DFT results

Al3Sc (Pm-3m), L12 structure, in shear on (001) along [110], other stresses relaxed | DFT (r2SCAN) (remark: past the first instability in r2SCAN) | length of the most stretched Al–Al bond at 24.5% shear strain: 3.253 angstrom | length of the most stretched Al–Al bond at 28% shear strain: 3.315 angstrom | length of the most stretched Al–Al bond at 31.5% shear strain: 3.380 angstrom | length of the most stretched Al–Al bond at 35% shear strain: 3.446 angstrom
niobium trialuminide (I4/mmm), D0_22 structure, biaxial tension in (110) with ε₁₁ = ε₂₂, σ₃₃ = 0 along the plane normal | DFT (r2SCAN) | length of the most stretched Al–Al bond at 0% biaxial strain: 2.710 angstrom | length of the most stretched Al–Al bond at 0.8% biaxial strain: 2.731 angstrom | length of the most stretched Al–Al bond at 2% biaxial strain: 2.764 angstrom | length of the most stretched Al–Al bond at 4% biaxial strain: 2.818 angstrom | length of the most stretched Al–Al bond at 6% biaxial strain: 2.872 angstrom | length of the most stretched Al–Al bond at 8% biaxial strain: 2.926 angstrom
copper dialuminide (I4/mcm), C16 crystal, shear plane (110), shear direction [001], cell otherwise free to relax | DFT (r2SCAN) (remark: the structure may change to another form before the highest stress; past the first instability in r2SCAN) | length of the most stretched Al–Al bond at 25.4% shear strain: 3.139 angstrom | length of the most stretched Al–Al bond at 26.2% shear strain: 3.165 angstrom | length of the most stretched Al–Al bond at 28% shear strain: 3.213 angstrom | length of the most stretched Al–Al bond at 31.5% shear strain: 3.330 angstrom | length of the most stretched Al–Al bond at 35% shear strain: 3.489 angstrom | length of the most stretched Al–Al bond at 36.8% shear strain: 3.581 angstrom
platinum dialuminide (Fm3̄m), CaF2-type, under uniaxial tensile stress along [211] | DFT (r2SCAN) (remark: past the first instability in r2SCAN) | separation of the neighboring aluminum atoms pulled apart most under tensile loading to 7.5% strain: 3.282 angstrom | separation of the neighboring aluminum atoms pulled apart most under tensile loading to 8.1% strain: 3.334 angstrom | separation of the neighboring aluminum atoms pulled apart most under tensile loading to 8.8% strain: 3.410 angstrom | separation of the neighboring aluminum atoms pulled apart most under tensile loading to 10% strain: 3.714 angstrom